First-principles data

Q: What does r²SCAN+rVV10 give for MnOCl [P21/m]?
A: The G is 25 GPa and the E-modulus is 61 GPa.

Q: What does r²SCAN+U give for Ni2MoO5 [P-1]?
A: The enthalpy of formation is -1.55 eV per atom.

Task: estimate the DFT-r2SCAN result for the (10-11) surface of InMo3F12 [R-3] (remark: may be polar).
Answer: surface energy γ 0.77 J m⁻²

Q: What does BEEF-vdW give for TaMo2C2 [Cmc21] (compare: mixture)?
A: The energy of formation ΔEf at the BEEF-vdW level is -0.284 eV per atom, the BEEF-vdW ensemble standard deviation of the formation energy is 0.155 eV per atom, the ensemble spread of the energy of decomposition into competing phases is 5 meV/atom and the ensemble probability of stability against decomposition into its competing phases is 0.00 %.

Q: What does DFT-r2SCAN give for the (11-22) surface of LiMnP [P-62m]?
A: The surface energy γ is 0.81 J m⁻².

Task: estimate the DFT-HSE06 result for ZnTe [R-3, #148].
Answer: calculated smallest direct gap 2.64 eV and calculated Eg (with SOC) 2.50 eV
Experiment gives ZnTe (F-43m) a band gap of 2.2 eV (approximate). Experiment gives ZnTe (cubic, F-43m) a band gap of 2.25 eV (300 K).

Task: estimate the r²SCAN+rVV10 result for Co₂Zn₃Sb₄ [P6₃/mmc, #194].
Answer: volume 19.5 Å³ per atom

Task: estimate the DFT-PBEsol result for LiNiMo₂N₄ (1 0 2) [Pbcm, #57].
Answer: surface energy γ 1.89 J m⁻²

Task: estimate the DFT-r2SCAN result for CoInSn₂ [I4/mmm, #139].
Answer: D_calc 7.84 g/cc, energy relative to the most stable decomposition products 70 meV/atom, cohesive energy 3.35 eV per atom and electronic DOS g(EF) 0.41 per eV per atom

Q: What does DFT-r2SCAN give for Cu₄WO₅ [I4, #79]?
A: The volume is 13.0 Å³ per atom.

Q: What does r²SCAN+rVV10 give for CuAl₂SbO₆ [P-1, #2]?
A: The calculated smallest direct gap is 1.34 eV.

Q: What does r²SCAN+rVV10 give for Ni₂ZnAs₂ [R3m, #160]?
A: The net magnetization is 0.00 μB per atom.